Computed values

With diffusion Monte Carlo on cohesion (with LDA's fixed nodes, against r2SCAN+rVV10), we obtain for Sc₂SeS₂ (Fddd, orthorhombic) a change in cohesive energy on going from DFT to diffusion QMC of -0.27 eV/atom.

With diffusion Monte Carlo on cohesion (with LDA's fixed nodes, against r2SCAN), we obtain for Mg₃SbN (P6₃/mmc, hexagonal) a change in cohesive energy on going from DFT to diffusion QMC of -0.09 eV/atom.

With diffusion Monte Carlo on cohesion (with LDA's fixed nodes, against r2SCAN), we obtain for calcium iodide (P4₂/mnm, tetragonal) a change in cohesive energy on going from DFT to diffusion QMC of 0.05 eV/atom.

With diffusion Monte Carlo on cohesion (with LDA's fixed nodes, against r2SCAN), we obtain for BaSrZr2O6 (Imm2) a change in cohesive energy on going from DFT to diffusion QMC of -0.05 eV/atom.

Calculations on Al₄(P₂S₆)₃ (C2, monoclinic) with diffusion Monte Carlo on cohesion (with LDA's fixed nodes, against r2SCAN+rVV10) yield a change in cohesive energy on going from DFT to diffusion QMC of -0.17 eV/atom.

With diffusion Monte Carlo on cohesion (with LDA's fixed nodes, against r2SCAN), we obtain for KSiON (Ima2) a change in cohesive energy on going from DFT to diffusion QMC of 0.06 eV/atom.

With diffusion Monte Carlo on cohesion (with LDA's fixed nodes, against r2SCAN), we obtain for NaC₄O₃N₂H₄Br (C2/c, monoclinic) a change in cohesive energy on going from DFT to diffusion QMC of 0.03 eV/atom.

Calculations on Na3As-type lithium phosphide with diffusion Monte Carlo on cohesion (with LDA's fixed nodes, against r2SCAN) yield a change in cohesive energy on going from DFT to diffusion QMC of 0.03 eV/atom.

Calculations on calcite-type aluminum orthoborate (R3̄c, rhombohedral) with diffusion Monte Carlo on cohesion (with LDA's fixed nodes, against r2SCAN) yield a change in cohesive energy on going from DFT to diffusion QMC of -0.01 eV/atom.

With diffusion Monte Carlo on cohesion (with LDA's fixed nodes, against r2SCAN+rVV10), we obtain for Y4Zr4O5N4I6 (Immm) a change in cohesive energy on going from DFT to diffusion QMC of -0.04 eV/atom.

With diffusion Monte Carlo on cohesion (with LDA's fixed nodes, against r2SCAN+rVV10), we obtain for Ca₃Al₂As₄ (C2/m, monoclinic) a change in cohesive energy on going from DFT to diffusion QMC of -0.29 eV/atom.

With diffusion Monte Carlo on cohesion (with LDA's fixed nodes, against r2SCAN+rVV10), we obtain for Ca₂NI (R3̄m, rhombohedral) a change in cohesive energy on going from DFT to diffusion QMC of -0.25 eV/atom.

With diffusion Monte Carlo on cohesion (with LDA's fixed nodes, against r2SCAN), we obtain for AlSi4C4N (R3m) a change in cohesive energy on going from DFT to diffusion QMC of 0.05 eV/atom.

With diffusion Monte Carlo on cohesion (with LDA's fixed nodes, against r2SCAN), we obtain for PIO4 (I-4) a change in cohesive energy on going from DFT to diffusion QMC of -0.16 eV/atom.

Calculations on Al₃SiBC₄ (R3m, rhombohedral) with diffusion Monte Carlo on cohesion (with LDA's fixed nodes, against r2SCAN) yield a change in cohesive energy on going from DFT to diffusion QMC of 0.00 eV/atom.

With diffusion Monte Carlo on cohesion (with LDA's fixed nodes, against r2SCAN), we obtain for cesium strontium iodide (Pnma, orthorhombic) a change in cohesive energy on going from DFT to diffusion QMC of 0.10 eV/atom.

Calculations on MgB₃C₂N (C2/c, monoclinic) with diffusion Monte Carlo on cohesion (with LDA's fixed nodes, against r2SCAN) yield a change in cohesive energy on going from DFT to diffusion QMC of -0.08 eV/atom.

With diffusion Monte Carlo on cohesion (with LDA's fixed nodes, against r2SCAN), we obtain for CsK2As (Fm-3m) a change in cohesive energy on going from DFT to diffusion QMC of 0.08 eV/atom.

Calculations on ordered BeTe₀.₅Se₀.₅ (I4̄2d, tetragonal) with diffusion Monte Carlo on cohesion (with LDA's fixed nodes, against r2SCAN) yield a change in cohesive energy on going from DFT to diffusion QMC of -0.09 eV/atom.

With diffusion Monte Carlo on cohesion (with LDA's fixed nodes, against r2SCAN), we obtain for Cs₁₂C₂Te₅ (P6̄2m, hexagonal) a change in cohesive energy on going from DFT to diffusion QMC of 0.11 eV/atom.

With diffusion Monte Carlo on cohesion (with LDA's fixed nodes, against r2SCAN), we obtain for Ca(BrO₃)₂ (Fdd2, orthorhombic) a change in cohesive energy on going from DFT to diffusion QMC of -0.17 eV/atom.

Calculations on cubic boron nitride with diffusion Monte Carlo on cohesion (with LDA's fixed nodes, against r2SCAN) yield a change in cohesive energy on going from DFT to diffusion QMC of 0.02 eV/atom.

Calculations on magnesium orthoborate (Pnnm, orthorhombic) with diffusion Monte Carlo on cohesion (with LDA's fixed nodes, against r2SCAN) yield a change in cohesive energy on going from DFT to diffusion QMC of -0.09 eV/atom.

Calculations on Ba₆MgF₁₄ (R3̄, rhombohedral) with diffusion Monte Carlo on cohesion (with LDA's fixed nodes, against r2SCAN) yield a change in cohesive energy on going from DFT to diffusion QMC of -0.06 eV/atom.

Calculations on Al₇Te₁₀ (R32, rhombohedral) with diffusion Monte Carlo on cohesion (with LDA's fixed nodes, against r2SCAN+rVV10) yield a change in cohesive energy on going from DFT to diffusion QMC of -0.08 eV/atom.

Calculations on tetrafluorosilane (I4̄3m, cubic) with diffusion Monte Carlo on cohesion (with LDA's fixed nodes, against r2SCAN+rVV10) yield a change in cohesive energy on going from DFT to diffusion QMC of 0.04 eV/atom.

With diffusion Monte Carlo on cohesion (with LDA's fixed nodes, against r2SCAN+rVV10), we obtain for α-boron trioxide (P3₁21, trigonal) a change in cohesive energy on going from DFT to diffusion QMC of -0.11 eV/atom.

With diffusion Monte Carlo on cohesion (with LDA's fixed nodes, against r2SCAN+rVV10), we obtain for andalusite (Al₂SiO₅) a change in cohesive energy on going from DFT to diffusion QMC of -0.10 eV/atom.

With diffusion Monte Carlo on cohesion (with LDA's fixed nodes, against r2SCAN), we obtain for LiBeAl₂Sb₃ (P6₃, hexagonal) a change in cohesive energy on going from DFT to diffusion QMC of -0.04 eV/atom.

With diffusion Monte Carlo on cohesion (with LDA's fixed nodes, against r2SCAN+rVV10), we obtain for (ClO₂F)(ClOF₃) (Pnma, orthorhombic) a change in cohesive energy on going from DFT to diffusion QMC of -0.26 eV/atom.

With diffusion Monte Carlo on cohesion (with LDA's fixed nodes, against r2SCAN+rVV10), we obtain for BaSi(PO₄)₂ (C2/m, monoclinic) a change in cohesive energy on going from DFT to diffusion QMC of -0.11 eV/atom.

With diffusion Monte Carlo on cohesion (with LDA's fixed nodes, against r2SCAN), we obtain for orthorhombic antiperovskite Ba₃SiO a change in cohesive energy on going from DFT to diffusion QMC of -0.21 eV/atom.